DFT results

Calculations on the reaction SiH2Cl2(g) → SiHCl2* + H* (dissociative adsorption) at the two atoms of one dimer (bare Si and bare Si) on clean Si0.5Ge0.5(001)-2×1, strained to the lattice of Si (−2.0%) (2.36 nm² cell) with transition-state theory on HSE06-D3(BJ)//r2SCAN+rVV10 (remark: r2SCAN+rVV10 missed its lab check on barriers; one random arrangement of the alloy) yield a log₁₀ of the first-order rate constant for reaction from the adsorbed state, in s⁻¹, at 800 °C of 10.5 and a log₁₀ of the first-order rate constant for reaction from the adsorbed state, in s⁻¹, at 1000 °C of 10.7. Calculations on the reaction OH* + MeSO3H → O3SMe* + H2O (surface group's replacement) on α-cristobalite SiO2(101) with 4.9 single silanols per nm² (1.63 nm² cell) with transition-state theory on ωB97M-V//r2SCAN+rVV10 with a CCSD(T) cluster correction (remark: not checked against measurements) yield a log₁₀ of the first-order rate constant for reaction from the adsorbed state, in s⁻¹, at 400 °C of 5.2. With transition-state theory on HSE06-D3(BJ)//r2SCAN+rVV10, we obtain for the reaction SiH2Cl* → SiHCl* + H* (decomposition of an adsorbed fragment; the group's H moves to a surface Si atom that is two bonds from its site, and its Si atom bonds to a surface Si atom that is bonded to its site) at two neighbouring rebonded atoms at a step's foot (Si-SiH2Cl and Si-Cl) on stepped Si(001)-(2×1) (rebonded SB steps, otherwise clean) (surface cell area 4.73 nm²) (remark: r2SCAN+rVV10 missed its lab check on barriers; a bare dimer is flat rather than buckled in some state; the steps were kept buckled, though a level form with spins is lower in some methods) a log k (base 10, s⁻¹), 400 °C of 7.6, a log k (base 10, s⁻¹), 600 °C of 8.8, a log k (base 10, s⁻¹), 800 °C of 9.6 and a log k (base 10, s⁻¹), 1000 °C of 10.2.